When the etch step *Zr + *OH + HF(g) + HF(g) → *Zr-F + HF(g) + H2O(g) (HF turning OH into H2O, with a second HF as the proton's relay) on hydroxylated monoclinic ZrO2(-111), with 2.3 terminal OH, 2.3 bridging OH and 2.3 H2O per nm² (1.33 nm² cell) is calculated with r2SCAN+rVV10 (remark: the saddle covers only a later part of the step; charges from the smooth valence density), the atoms-in-molecules charge on the reacting zirconium atom in the transition structure is 2.68 e and the atoms-in-molecules charge on the reacting oxygen atom in the transition structure is -1.34 e.